Relaxed structures from a DFT study of pyridine adsorbed on fluorinated bixbyite In2O3(111), with 10.1 F per nm²

They can include metastable forms and reference structures, such as a clean host or a free molecule. Learned potentials proposed many of the starting structures, and made any amorphous part.

A slab (C5F18H5In48NO63), relaxed in r2SCAN+rVV10 with the first 40 atoms held:
140
Lattice="14.3236 0 0 -7.1618 12.4046 0 0 0 30" pbc="T T F"
O -0.072 6.263 5
O 1.769 9.211 5
O -1.705 9.331 5
O 3.417 6.011 5.369
O -3.668 6.436 5.37
O 0.243 12.359 5.369
O 10.505 0.03 5.508
O 8.788 2.981 5.468
O 1.933 3.287 5.507
O 5.347 3.3 5.468
O 7.343 6.12 5.468
O 9.039 9.083 5.508
In -0.003 8.268 5.784
In 6.966 1.944 5.857
In 9.152 5.06 5.857
In 5.36 5.396 5.857
In -1.804 5.543 5.966
In 3.259 8.071 5.965
In -1.462 11.191 5.966
In 10.611 2.016 6.104
In 3.6 2.203 6.105
In 1.517 5.307 6.093
In 7.268 8.181 6.105
In -3.327 8.433 6.094
In 1.802 11.065 6.093
In 0.326 2.225 6.333
In -5.4 11.005 6.333
In 5.066 11.575 6.333
O 1.904 0.682 6.372
O 12.775 1.308 6.37
O 6.798 10.41 6.373
O 5.116 0.781 6.595
O 11.085 4.04 6.595
O 5.277 7.579 6.595
O -0.346 4.232 6.854
O 3.665 9.989 6.854
O -3.326 10.585 6.854
O 1.596 7.308 7.069
O -1.633 7.364 7.07
O 0.03 10.133 7.069
O 7.235 2.205 7.924
O 5.424 5.045 7.946
O 8.797 5.144 7.923
O 10.554 1.811 8.209
O 3.441 2.377 8.218
O 7.462 8.176 8.234
O 1.98 11.607 8.348
O 1.917 4.907 8.381
O -3.927 8.284 8.356
O 0.307 2.001 8.498
O -5.611 11.135 8.482
O 5.31 11.679 8.467
In 2.051 0.838 8.829
In 5.352 1.299 8.762
In 12.58 1.351 8.78
In 10.512 4.037 8.756
In 5.61 7.083 8.812
In 6.862 10.193 8.825
In 7.145 4.07 8.976
In 0.015 4.186 8.991
In -3.587 10.289 8.972
In 3.558 10.324 8.974
In 8.735 1.153 9.089
In 8.928 6.938 9.136
In 1.772 6.982 9.117
In -2.065 7.391 9.12
In 0.253 10.475 9.137
In 3.786 4.274 9.18
O 5.179 9.052 9.512
O -3.241 12.326 9.477
O 6.856 0.097 9.648
O -1.944 3.404 9.55
O -0.28 6.331 9.599
O -1.592 9.477 9.569
O 1.815 9.046 9.734
O 10.796 5.923 9.772
O 3.801 6.469 9.76
O 8.924 3.23 9.939
O 5.484 3.084 9.961
O 7.101 5.908 9.958
O 1.768 0.828 10.932
O 12.742 0.933 10.883
O 7.176 10.463 10.956
O 3.719 10.777 11.049
O 0.155 4.046 11.143
O -3.827 10.18 11.139
O 9.084 0.823 11.155
O 8.823 7.546 11.196
O 3.311 4.104 11.25
F 1.7 6.44 11.321
O -2.019 7.479 11.518
O 0.152 10.564 11.541
F 5.841 7.443 11.576
In -1.602 2.953 11.679
In -1.726 9.506 11.74
In -3.665 12.276 11.671
In 0.086 0.03 11.824
In 7.144 0.217 11.834
In -0.361 6.178 11.792
In 5.336 9.501 11.76
In 3.763 6.396 11.931
In 1.993 9.571 11.92
O 5.211 0.989 11.972
F 7.096 3.603 11.997
In 7.429 5.966 12.049
In 10.543 6.466 11.954
In 10.904 0.183 12.074
In 9.131 2.917 12.058
In 4.965 3.059 12.119
In 8.773 9.396 12.159
F -2.147 4.964 12.362
O 9.276 4.964 12.435
In 1.69 3.72 12.537
F 5.381 5.211 12.518
F 0.302 8.166 12.546
O 3.598 8.404 12.464
O 11.028 2.213 12.632
F 0.026 2.018 12.918
F -5.433 11.46 12.994
F 5.545 11.649 12.973
F 2.924 2.191 13.146
F -2.228 10.998 13.068
F 6.956 9.245 13.203
F 2.385 11.295 13.223
F 7.901 1.548 13.31
F -4.065 8.267 13.258
F 0.313 5.106 13.476
F 2.89 5.261 13.511
F 7.338 6.538 13.94
N 5.431 2.932 14.335
H 4.696 1.006 14.357
H 6.251 4.84 14.515
C 5.193 1.761 14.947
C 6.062 3.9 15.017
C 5.572 1.516 16.252
C 6.477 3.721 16.327
H 5.358 0.552 16.695
H 6.988 4.534 16.825
C 6.232 2.512 16.957
H 6.552 2.345 17.979
